{"formula": "Ge dangling bond (backed by two Si and one Ge) with N in place of the Ge near the interface of SiO2 on relaxed Si0.5Ge0.5(001)", "case": "d_int = 1.4 Å (in Si0.5Ge0.5, from interface #1)", "xc": "TASK", "remark": "one site in one model; shallow levels aren't counted", "thermodynamically stable charge state for all Fermi levels in the Si0.5Ge0.5 gap [e]": 0.00}